Calculated properties

| Compound | Symmetry | Case | Method | Remark | Principal ⁹¹Zr hyperfine value (smallest in size) [MHz] | Principal ⁹¹Zr hyperfine value (middle in size) [MHz] | Principal ⁹¹Zr hyperfine value (largest in size) [MHz] |
|---|---|---|---|---|---|---|---|
| monoclinic ZrO2 | P21/c | N on O's site, charge +2, spin 1/2, on the O site with 3 Zr at a mean 2.09 Å, about C1 symmetry, nucleus: Zr with 6 O at 2.06 to 2.27 Å and 1 N at 2.26 Å, 2.26 Å from the atom with the most spin | HSE | the isotropic part is numerically unsure by about 3 MHz; the isotropic part lacks core polarization | 7.90 | 8.73 | 10.4 |
| HfZrO4 | Pc | Al on Hf's site next to a vacancy of O, polar orthorhombic phase, Hf and Zr in alternate (001) planes, charge 0, spin 1/2, on the O site with 2 Hf and 2 Zr at a mean 2.19 Å, about C1 symmetry, nucleus: Zr with 6 O at 2.04 to 2.28 Å, 3.45 Å from the atom with the most spin | HSE | hardly checked against measurements for such a metal; much of the isotropic part may be the PAW potential's error; the isotropic part is numerically unsure by about 3 MHz; the orbital term is left out, and may be large; the isotropic part lacks core polarization | -0.20 | 4.51 | -22.4 |